Calculated properties

According to r²SCAN on HSE06 geometries, a Ga atom occupying a Sn lattice site in tetragonal rutile SnO2 (charge +1, spin 1, about C2v symmetry, nucleus: Sn with 6 O at 2.01 to 2.19 Å, 2.19 Å from the atom with the most spin, mean of 2 alike) has a net spin on the atom (in its Voronoi cell) of -0.007 electrons.

According to RPBE//rev-vdW-DF2, the dissociation of HN(CH3)2* into N(CH3)2* and H* on the Si-terminated (112) surface of tetragonal MoSi2 precovered with 14.5 Si/nm² (1.24 nm² cell) (remark: not checked against measurements; the surface itself rearranges; the layer rearranges into a higher form than its reference, and a lower one may exist; the layer is metastable) has a reaction energy (each species adsorbed separately) of -0.89 eV.

According to r²SCAN+rVV10, anatase TiO2:Pb (1 Pb replacing Ti, 1 O vacancy, 12-formula-unit cell) (lowest arrangement found, stress-free, space group P1, the ideal anatase cell's axes a ≤ b) (remark: not checked against measurements; the anatase cell is partly reconstructed) has a lattice constant a of 3.486 Å, a lattice constant b of 3.724 Å, a lattice constant c of 10.826 Å, a volume per formula unit of 35.11 Å³ and a largest deviation of a cell angle from 90° of 2.5 degrees.

According to r²SCAN ΔSCF, a Ga atom (with a share of the trapped electrons; neighbours O at 1.87, 1.88 and 1.95 Å; nearest metal Zn at 2.72 Å; 1.56 Å from the defect) at an O vacancy (charge 0; the missing O was bonded to 1 Ga and 2 Zn; nearest metals Ga at 1.6 Å, Zn at 1.7 Å, Zn at 1.8 Å, In at 3.0 Å and Ga at 3.4 Å) in amorphous In-Ga-Zn oxide (In:Ga:Zn = 5:1:3) (remark: not checked against measurements; a learned potential made the glass) has a core-level Ga 2p binding-energy shift (relative to its element's mean in the defect-free film) of -0.01 eV.

At the rev-vdW-DF2//r²SCAN+rVV10 level, the reaction AlEt3 → AlEt2* + Et* (AlEt3 = triethylaluminium) at a full inhibitor layer of butanethiol (bound by BuSH → C4H9S* + ½ H2; 5.9 per nm²), less one molecule per cell, on clean (110) facet of Mo (1.54 nm² cell) (remark: not checked against measurements; the inhibitors move aside, over an unknown barrier) shows a reaction energy (from the separated reactants to the adsorbed products) of 0.76 eV.

At the r2SCAN level, the Σ29 (520)[001] symmetric tilt grain boundary in fcc Ir (remark: this method missed its lab check) shows a grain boundary energy of 1.908 J/m² and an excess volume per area of 0.42 Å.

At the r2SCAN level, an O atom (bonded to 1 In and 2 Ga; 2.41 Å from the defect) at an O vacancy (charge +2; the missing O was bonded to 1 In, 2 Ga and 1 Zn; nearest metals In at 2.4 Å, Ga at 2.5 Å, Zn at 2.5 Å, Ga at 2.7 Å and Ga at 3.3 Å) in low-density a-InGaZnO4 (ρ = 5.53 g/cm³) (remark: not checked against measurements; a learned potential made the glass; without the cell's charged background, about 0.2 eV higher per unit of positive charge; with the core hole its sign may differ) shows an initial-state O 1s binding-energy shift (relative to its element's mean in the defect-free film) of 0.86 eV and an initial-state O 1s binding-energy shift (relative to the same atom without the defect) of 0.61 eV.

According to LAK + Boltzmann transport with a constant relaxation time, Heusler ScCu2In in No. 225 (r2SCAN structure) (remark: the same calculation in r2SCAN missed its lab check on Hall coefficients for a constant mean free path; the mean Hall coefficient's sign depends on the scattering that is assumed) has an ordinary weak-field Hall coefficient at 295 K (negative if electron-like) of -0.181 ×10⁻¹⁰ m³/C.

At the rev-vdW-DF2 level, CH3CHO adsorbed on the Co/Si-terminated CoSi2(110) surface shows a zero-point energy change on adsorption of 0.08 eV, a net Bader charge on the adsorbate of -1.36 e, a work function change on adsorption (one adsorbate per 1.21 nm²) of -0.16 eV and a highest harmonic wavenumber of the adsorbate of 3006 cm-1.

At the r²SCAN+rVV10 level, CH4 on the fluorinated (111) surface of bixbyite In2O3 carrying 3.4 bridging F atoms per nm² (coverage 0.56 per nm², intact) (remark: not checked against measurements) shows an adsorption energy (negative if bound) of -0.31 eV.

According to r²SCAN+rVV10, NH2/NH-bearing a-Si3N4 in a rearranged geometry after 3.4 NH2 → F substitutions per nm² (1.16 nm² cell) (remark: from a provisional projection; one patch of a glass that a learned potential made) has a mean ICOHP of the intact back bonds to N before the modification (surface Si bonded to 1 F of the added atoms) of -7.82 eV and a mean ICOHP of the intact back bonds to N after the modification (surface Si bonded to 1 F of the added atoms) of -8.05 eV.

According to r²SCAN on HSE06 geometries, a vacancy of O next to a vacancy of O in HfO2 in Pca21 (charge -1, spin 1/2, on the O site with 4 Hf at a mean 2.18 Å and the O site with 4 Hf at a mean 2.18 Å, about C1 symmetry, nucleus: Hf with 6 O at 2.06 to 2.22 Å, 3.4 Å from the atom with the most spin) (remark: this charge is never the stable one; the electron may be partly the host's own) has a net spin on the atom (in its Voronoi cell) of 0.046 electrons.

According to RPBE-D3//r²SCAN+rVV10, HCl on the (111) face of fluorinated bixbyite Y2O3 with 9.3 F/nm² (coverage 0.52 per nm², reacted: split into Cl (on Y) and H (on O), 1 Cl-H bond opened) (remark: not checked against measurements; one of several forms of this termination; other products may be lower) has a reactive adsorption energy from the gas (negative if exothermic) of -1.26 eV.

According to r2SCAN, an In atom (bonded to 6 O at 2.07 to 2.57 Å) in amorphous In-Ga-Zn oxide (In:Ga:Zn = 2:2:1) (defect-free, quenched sample 1) (remark: such values missed their lab check, which had only other elements; a learned potential made the glass) has a quadrupole coupling C_Q of ¹¹⁵In of 209 MHz and a field-gradient asymmetry η of 0.48.

According to harmonic transition-state theory on optB88-vdW//rev-vdW-DF2, the reaction Ta((CH3)3CN)(N(CH3)2)3(NH)* → Ta((CH3)3CN)(N(CH3)2)3* + NH* on N-terminated ε-TaN(10-11) (remark: the same calculation in rev-vdW-DF2 missed its lab check on barriers; the saddle has no imaginary mode on a rigid slab; the barrier may be too low, as DFT didn't follow the whole path) has a log10 of the forward rate constant in s⁻¹ (200 °C) of 10.0, a log10 of the forward rate constant in s⁻¹ (300 °C) of 10.3, a log10 of the forward rate constant in s⁻¹ (400 °C) of 10.6 and a log10 of the backward rate constant in s⁻¹ (300 °C, per site at unit coverages) of 5.1.

At the r²SCAN+rVV10 level, a (001)-oriented SrVO3/P4mm-KNbO3/SrVO3 heterostructure with VO2-terminated electrodes under short-circuit boundary conditions (17 cation planes thick, ending in KO, cubic perovskite SrVO3 strained to fit the film, abrupt single-domain model) (remark: the same calculation in HSE06 missed its lab check; sensitive to the k-mesh; sensitive to spin; carriers spilled into the film in r2SCAN+rVV10, so barriers and fields reflect a pinned band edge, not the interface) shows an electron barrier (interface that the polarization points away from) of 0.06 eV, an electron barrier (interface that the polarization points toward) of -0.17 eV, a hole barrier (interface that the polarization points away from) of 1.93 eV and a hole barrier (interface that the polarization points toward) of 2.15 eV.

According to rev-vdW-DF2, Cr-for-S substitution in a freestanding 2H-phase MoS2 monolayer (remark: not checked against measurements) has a formation energy when neutral (from bcc Cr and α-S) of 4.25 eV.

At the LDA on r²SCAN+rVV10 geometries level, a free-standing (010) film of 6 cation layers cut from polar orthorhombic (Pca21) ZrO2 (polar axis c, with 4 H2O taken up on each face per 27 Å² cell) (remark: the same calculation in r2SCAN+rVV10 missed its lab check) shows a surface energy (mean of both faces, relative to the crystal and free H2O at 0 K) of -1.68 J/m2 and an energy change from the bare film (per H2O taken up, negative if favorable) of -1.511 eV.

At the LC-ωPBE-D3(BJ)/SMD//B3LYP-D4 level, the aqueous cleavage of the Hf-O bond of Hf(OH)3-OHf(OH)3 (a cluster model of HfO2) by HF2⁻ (1 further explicit water, etchant at 1 mol/L, a path on which the metal first binds the new group) (remark: this method missed its lab check; includes the metal's uptake of water; the metal may hold too few waters; with so few waters the separated reactants lie too high, so the etchant seems too reactive; forms with a further bridge, which can be much lower, were left out) shows a Gibbs energy of the reactant complex relative to the separated reactants (25 °C) of -4.4 kJ/mol, a Gibbs energy of the first intermediate relative to the separated reactants (with the bond whole and a new group other than water on the metal, 25 °C) of -67.8 kJ/mol, a Gibbs energy of the second transition state relative to the separated reactants (Hf-F forms, 25 °C) of -45.4 kJ/mol, a Gibbs energy of the second intermediate relative to the separated reactants (with the bond whole and a new group other than water on the metal, 25 °C) of -126.3 kJ/mol, a Gibbs energy of the third transition state relative to the separated reactants (H transfer, 25 °C) of -78.5 kJ/mol and a Gibbs energy of the third intermediate relative to the separated reactants (with the bond whole and a new group other than water on the metal, 25 °C) of -136.2 kJ/mol.

At the PBEsol level, wurtzite AlN with Mg on 16.7% of the cation sites and Zr on 16.7% of the cation sites ((0001) film at -1% biaxial strain, one quasi-random Al32Mg8Zr8N48 cell) (remark: not checked against measurements) shows a static permittivity perpendicular to c (at fixed strain) of 9.97 and a static permittivity along c (at fixed strain) of 13.14.

According to PBEsol + Landauer transport, copper on the Al sublattice at the Σ3 (112)[1-10] symmetric tilt grain boundary in RuAl with the CsCl structure (4.59 solute atoms per nm²) (remark: the same calculation in r2SCAN missed its lab check on pure metals' clean boundaries; a lower, rearranged form isn't counted; may not be converged) has a specific resistance added to the clean boundary's of 0.306 fΩ m², a specific resistance of 0.928 fΩ m², a mean electron reflection probability of 55.9 % and a Landauer conductance per area of 0.6026 ×10¹⁵ S/m².

At the r²SCAN on r²SCAN+rVV10 geometries level, an isolated slab with 6 metal-atom layers built from bulk P42/nmc HfO2 in the (101) orientation (indexed on a 3.6 × 3.6 × 5.2 Å cell, bare, doped with 1 Ce for Hf per 45 Å² cell, dopants in the second cation layer) (remark: not checked against measurements; the doped film is only metastable) shows a solution energy (taking up fluorite CeO2 and giving off monoclinic HfO2) of 0.357 eV per Ce and a change on doping in the vacuum-level step (face near the dopants minus far face) of 0.00 eV.

According to r²SCAN ΔSCF on r²SCAN+rVV10 geometries, a surface Al atom (bonded to F and 3 N; 1.7 Å below the adsorbate-free surface's top heavy atom) beside reacted AlMe2Cl (split into C2H6Al (on Al and F) and Cl (on Al)) on AlN(0001), with three F for every four top Al atoms (coverage 1.00 per nm²) (remark: its lab check passed, but had no case like this; the slab has an unscreened polarization field; other products may be lower) has a final-state (screening) part of the Al 2p3/2 shift (relative to the substrate's own line) of 0.42 eV.

At the BEEF-vdW on rev-vdW-DF2 geometries level, an ordered monolayer of the silanetriol C4H12O3Si (O-H* + R-Si(OH)3 → O-Si(OH)2R* + H2O, R = butyl) on hydroxylated α-Al2O3(0001), with 15.3 bridging OH per nm² (3.41 molecules per nm², 2 per cell) (remark: this kind of calculation missed its lab check; such changes were mostly too negative; the silanes aren't cross-linked) shows a change in work function on coating (the step in the vacuum level, with no band bending) of 1.63 eV.

At the ωB97M-V/SMD//B3LYP-D4 level, the fourth intermediate in the aqueous cleavage of the Si-N bond of Si(NH2)2(OH)-NHSiH3 (a cluster model of silicon nitride) by water (helped by H2PO4⁻) (3 further explicit waters, etchant at 1 mol/L, associative path; at this point: adduct) shows a Si-N Wiberg bond order (bond to the leaving group) of 0.65, an intrinsic atomic orbital charge on the central Si of 1.75 e and an intrinsic atomic orbital charge on the leaving N of -1.19 e.

According to binary-encounter-Bethe (BEB) theory on Hartree-Fock orbitals with an ωB97M-V threshold, gaseous O2CH (name: the neutral radical of the formato ligand) (remark: not checked against measurements; its ionization threshold is unsure) has a total electron-impact ionization cross section at 12 eV of 0.00500 Å², a total electron-impact ionization cross section at 15 eV of 0.218 Å², a total electron-impact ionization cross section at 20 eV of 0.770 Å², a total electron-impact ionization cross section at 30 eV of 2.11 Å², a total electron-impact ionization cross section at 50 eV of 3.56 Å² and a total electron-impact ionization cross section at 70 eV of 4.13 Å².

According to PBE0-D3(BJ)//ωB97X-D3(BJ) (ωB97X-V for some structures), the reactant complex of the gas-phase reaction Ru(cymene) + Si(NH2)4 → RuH(NHSi(NH2)3)(cymene) (triplet; second reactant: a molecular model of an amino group; surface modeled: silicon nitride; cymene: p-cymene) (remark: not checked against measurements) has an enthalpy at 298 K relative to the separated reactants of -113.1 kJ/mol.

According to harmonic transition-state theory on r²SCAN+rVV10//rev-vdW-DF2, AlH2(CH3)(a) → AlH(CH3)(a) + H(a) on IrAl(110)-Al/Ir (remark: the same calculation in rev-vdW-DF2 missed its lab check on barriers; a bond is so stretched that an adsorbate may be little more than its pieces) has a log10 of the forward rate constant in s⁻¹ (200 °C) of 12.2, a log10 of the forward rate constant in s⁻¹ (300 °C) of 12.4, a log10 of the forward rate constant in s⁻¹ (400 °C) of 12.6 and a log10 of the backward rate constant in s⁻¹ (300 °C, per site at unit coverages) of 10.1.

According to ωB97X-D3(BJ), the vapor-phase conversion of Rh(CH2CHCH2)3 and Si2H6 into RhH(CH2CHCH2)2 and CH2CHCH2SiH2SiH3 by exchange of ligands has a Rh-C distance (reacting bond in the first reactant) of 2.13 Å, a Rh-C Mayer bond order (reacting bond in the first reactant) of 1.77, a Hirshfeld charge on the Rh in the first reactant of 0.39 e, a Si-H distance (reacting bond in the second reactant) of 1.49 Å, a Si-H Mayer bond order (reacting bond in the second reactant) of 0.95 and a Hirshfeld charge on the Si at the reaction site in the second reactant of 0.2 e.

According to harmonic transition-state theory on r²SCAN+rVV10//rev-vdW-DF2, the reaction AlH(N(CH3)3)* → AlH* + N(CH3)3* on Al-terminated θ-CuAl2(001) (remark: the same calculation in rev-vdW-DF2 missed its lab check on barriers) has a log10 of the forward rate constant in s⁻¹ (200 °C) of 6.7, a log10 of the forward rate constant in s⁻¹ (300 °C) of 7.8, a log10 of the forward rate constant in s⁻¹ (400 °C) of 8.7 and a log10 of the backward rate constant in s⁻¹ (300 °C, per site at unit coverages) of 8.1.

At the B3LYP-D4/C-PCM with no outer waters level, the water-solvated [Sn(H2O)6]⁴⁺ cation (octahedral, singlet) shows a shortest bond length from Sn to water of 2.082 Å and a longest bond length from Sn to water of 2.093 Å.

According to LDA, Fe-doped polar orthorhombic ZrO2 (Pca2₁) with Fe on 6.25% of cation sites and charge-compensating vacancies on 1.56% of O sites (stress-free, one quasi-random Zr30Fe2O63 cell, uniform polarization reversal through the tetragonal structure) (remark: not checked against measurements) has a switching barrier of 35.0 meV per formula unit, an energy of the reversed state relative to the start, with the dopants left in place of 26.4 meV per formula unit and a spontaneous polarization (half the charge switched along c) of 50.2 μC/cm².